[RPBE-D3//r²SCAN+rVV10] SiH2 on a clean germanium (100) surface, p(2×2) reconstruction with asymmetric (buckled) dimers, molecular adsorbate, areal density 0.78 nm⁻² (remark: the same calculation in r2SCAN+rVV10 missed its lab check): adsorption energy (negative if bound) = -2.56 eV
[ωB97M-V//r²SCAN+rVV10] CO/a-Al2O3 with 7.2 surface OH groups per nm², molecular adsorbate, areal density 0.90 nm⁻² (remark: not checked against measurements; one small patch, and a learned potential made the glass; the surface is metastable, as it has a lower form): adsorption energy (negative if bound) = -0.33 eV
[optB88-vdW//rev-vdW-DF2] IrF6 adsorbed on Ir(111) already carrying 3.9 NH adsorbates per square nanometre, in-plane cell area 1.03 nm² (remark: the same calculation in rev-vdW-DF2 missed its lab check on clean surfaces; the layer has a lower arrangement that the search missed; the search may have missed a lower arrangement of the layer): adsorption energy (negative if bound) = -3.24 eV, change in adsorption energy from the clean surface (positive if weaker) = -0.72 eV
[r²SCAN+rVV10] (bis(trimethylsilyl)amido)diethylindium adsorbed on bare Cu(111), molecular adsorbate, areal density 0.67 nm⁻² (remark: this method missed its lab check): adsorption energy (negative if bound) = -1.77 eV
[rev-vdW-DF2//r²SCAN+rVV10] OH adsorbed on amorphous HfO2 with 6.7 OH per nm², coverage 0.84 per nm², intact (remark: not checked against measurements; one small patch, and a learned potential made the glass): adsorption energy (negative if bound) = -1.70 eV
[r²SCAN+rVV10] TaCl5 adsorbed on bare Mo(110), coverage 0.89 per nm², intact (remark: this method missed its lab check; at best metastable, as a reacted form is lower in r2SCAN+rVV10): adsorption energy (negative if bound) = -4.44 eV
[ωB97M-V//r²SCAN+rVV10] AlMe2Cl adsorbed on Si(111), with one CH3 on each top Si atom, molecular adsorbate, areal density 0.87 nm⁻² (remark: not checked against measurements; counts from the monomer, though the vapour can be largely dimers): adsorption energy (negative if bound) = -0.52 eV
[optB88-vdW//rev-vdW-DF2] WO2F2/W(110) (remark: the same calculation in rev-vdW-DF2 missed its lab check): adsorption energy (negative if bound) = -3.70 eV, formation energy (against W(s), HF(g), H2O(g) and H2(g)) = -4.85 eV
[r²SCAN+rVV10] HfCp(NMe2)3 adsorbed on bare α-quartz SiO2(0001), closed by siloxane bridges, molecular adsorbate, areal density 0.70 nm⁻² (remark: not checked against measurements): adsorption energy (negative if bound) = -0.64 eV
[rev-vdW-DF2] SiH4* on Si-precovered Ru(0001), 11.8 Si nm⁻², in-plane cell area 1.02 nm² (remark: this method missed its lab check on clean surfaces; an adsorbed state may be short-lived; the layer has a lower arrangement that the search missed): adsorption energy (negative if bound) = -0.24 eV
[HSE06-D3//r²SCAN+rVV10] B2H6 adsorbed on bare anatase TiO2(101), coverage 0.86 per nm², intact (remark: not checked against measurements): adsorption energy (negative if bound) = -0.50 eV
[ωB97M-V//r²SCAN+rVV10] H2 on clean AlN(10-10), molecular adsorbate, areal density 1.08 nm⁻² (remark: not checked against measurements; at best metastable, as a reacted form is lower in r2SCAN+rVV10): adsorption energy (negative if bound) = -0.27 eV
[RPBE//rev-vdW-DF2] AlH2(CH2CHCH2) on the mixed aluminum/cobalt-terminated CoAl (110) surface (remark: the same calculation in rev-vdW-DF2 missed its lab check; some starts fell apart, so it may be short-lived): adsorption energy (negative if bound) = -2.78 eV, formation energy (against Al(s), CH4(g) and H2(g)) = 1.57 eV
[RPBE//rev-vdW-DF2] Al(CH3)3 adsorbed on Al-terminated RuAl(100) precovered with 2.5 acac per nm², 1.61 nm² cell, acac: acetylacetonate (remark: the same calculation in rev-vdW-DF2 missed its lab check on clean surfaces): adsorption energy (negative if bound) = 0.17 eV
[rev-vdW-DF2] ring fragment cyclo[CH2CH2CH2CHCH] adsorbed on the Si-terminated CoSi2(111) facet (remark: this method missed its lab check): adsorption energy (negative if bound) = -0.77 eV, formation energy (against CH4(g) and H2(g)) = 4.04 eV
[RPA+rSE@PBEsol//r²SCAN+rVV10] AlMe2Cl adsorbed on amorphous Si3N4 with 4.3 NH2 and 4.3 NH per nm², coverage 0.86 per nm², intact (remark: not checked against measurements; one small patch, and a learned potential made the glass; counts from the monomer, though the vapour can be largely dimers; the surface is metastable, as it has a lower form): adsorption energy (negative if bound) = -1.90 eV
[RPBE//rev-vdW-DF2] Al(dmap)(CH3)2 adsorbed on Al/Ni-terminated NiAl(110), dmap: 1-dimethylamino-2-propoxide (remark: the same calculation in rev-vdW-DF2 missed its lab check): adsorption energy (negative if bound) = 0.23 eV, formation energy (against Al(s), CH4(g), H2O(g), NH3(g) and H2(g)) = 6.03 eV
[r²SCAN+rVV10//rev-vdW-DF2] HCN on the mixed cobalt/silicon-terminated CoSi (100) surface (remark: the same calculation in rev-vdW-DF2 missed its lab check; the slab's lower magnetic state isn't used): adsorption energy (negative if bound) = -1.48 eV, formation energy (against CH4(g), NH3(g) and H2(g)) = 2.10 eV
[RPBE//rev-vdW-DF2] CH3F adsorbed on Al-terminated theta-CuAl2(001) (remark: the same calculation in rev-vdW-DF2 missed its lab check): adsorption energy (negative if bound) = 0.09 eV, formation energy (against CH4(g), HF(g) and H2(g)) = 1.30 eV
[r²SCAN+rVV10//rev-vdW-DF2] CpH adsorbed on Mo/Si-terminated tetragonal MoSi2(110) (remark: the same calculation in rev-vdW-DF2 missed its lab check): adsorption energy (negative if bound) = -1.93 eV, formation energy (against CH4(g) and H2(g)) = 4.84 eV
[rev-vdW-DF2] F(ads) on bare RuO2(110), atomic adsorption, 0.85 adsorbates per nm² (remark: the same calculation in r2SCAN+rVV10 missed its lab check): adsorption energy (negative if bound) = -4.19 eV, adsorption energy (against half a free F2 molecule) = -3.01 eV
[rev-vdW-DF2] AlCpCl2 adsorbed on Al/Sc-terminated Al3Sc(111) (remark: this method missed its lab check; some starts fell apart, so it may be short-lived): adsorption energy (negative if bound) = -1.94 eV, formation energy (against Al(s), CH4(g), HCl(g) and H2(g)) = 1.71 eV
[RPBE//rev-vdW-DF2] TaI5 adsorbed on the (110) facet of Al3Ta with Al as the terminating layer (remark: the same calculation in rev-vdW-DF2 missed its lab check; some starts fell apart, so it may be short-lived): adsorption energy (negative if bound) = -1.10 eV, formation energy (against Ta(s), HI(g) and H2(g)) = -4.26 eV
[RPBE//rev-vdW-DF2] I atom adsorbed on the Ni/Si-terminated (111) surface of NiSi (remark: the same calculation in rev-vdW-DF2 missed its lab check): adsorption energy (negative if bound) = -2.33 eV, formation energy (against HI(g) and H2(g)) = -1.30 eV
[ωB97M-V//r²SCAN+rVV10] hexafluoroacetylacetone (enol) adsorbed on bare β-Ga2O3(010), molecular adsorbate, areal density 0.73 nm⁻² (remark: not checked against measurements; the surface is metastable, as it has a lower form; at best metastable, as a reacted form is lower in r2SCAN+rVV10; a bond of the surface opens): adsorption energy (negative if bound) = -2.66 eV
[RPBE//rev-vdW-DF2] SiI2 adsorbed on the (10-12) facet of NbSi2 with Si as the terminating layer (remark: the same calculation in rev-vdW-DF2 missed its lab check; the surface itself rearranges; some starts fell apart, so it may be short-lived): adsorption energy (negative if bound) = -1.46 eV, formation energy (against HI(g), SiH4(g) and H2(g)) = -1.49 eV
[r²SCAN+rVV10//rev-vdW-DF2] CH3CH(CH3)OH adsorbed on Rh(111) already carrying 9.9 CO adsorbates per square nanometre, in-plane cell area 1.01 nm² (remark: the same calculation in rev-vdW-DF2 missed its lab check on clean surfaces; the slab's lower magnetic state isn't used): adsorption energy (negative if bound) = -1.04 eV, change in adsorption energy from the clean surface (positive if weaker) = -0.01 eV
[rev-vdW-DF2] cyclo[CH2CH2CH2CH2CH2] adsorbed on N-terminated ε-TaN(10-11) (remark: this method missed its lab check): adsorption energy (negative if bound) = -0.77 eV, formation energy (against CH4(g) and H2(g)) = 2.68 eV
[vdW-DF2] SnCl4 on NH-covered TiN(111) (θ = 1 ML NH, next-layer N sites), molecular adsorbate, areal density 1.08 nm⁻² (remark: not checked against measurements; an idealized termination; at best metastable, as a reacted form is lower in r2SCAN+rVV10): adsorption energy (negative if bound) = -1.92 eV
[HSE06-D3//r²SCAN+rVV10] InMe3 adsorbed on hydroxylated wurtzite ZnO(0001), with 5.6 bridging OH per nm², molecular adsorbate, areal density 0.92 nm⁻² (remark: not checked against measurements; the slab has an unscreened polarization field; at best metastable, as a reacted form is lower in r2SCAN+rVV10; a bond of the surface opens): adsorption energy (negative if bound) = -1.56 eV
[RPBE-D3//r²SCAN+rVV10] SiH(NMe2)3 adsorbed on amorphous InGaZnO4 with 6.9 OH per nm², molecular adsorbate, areal density 0.86 nm⁻² (remark: not checked against measurements; one small patch, and a learned potential made the glass; the surface is metastable, as it has a lower form; at best metastable, as a reacted form is lower in r2SCAN+rVV10): adsorption energy (negative if bound) = -0.98 eV
[RPBE-D3//r²SCAN+rVV10] Pt(MeCp)Me3 adsorbed on hydroxylated monoclinic ZrO2(-111), with 4.5 bridging OH per nm², molecular adsorbate, areal density 0.75 nm⁻² (remark: not checked against measurements): adsorption energy (negative if bound) = -0.85 eV